amorphous indium gallium zinc oxide with an atomic ratio of In:Ga:Zn = 1:1:2, Zn atom (bonded to 4 O; 3.18 Å from the defect) at interstitial H (charge +1; as a hydroxyl; nearest metals Ga at 2.5 Å, Zn at 2.6 Å, Ga at 2.7 Å, In at 2.7 Å and In at 2.8 Å); r2SCAN (remark: such values missed their lab check; a learned potential made the glass; includes a lasting rearrangement of the glass); ⁶⁷Zn C_Q: 27.9 MHz; η (EFG): 0.73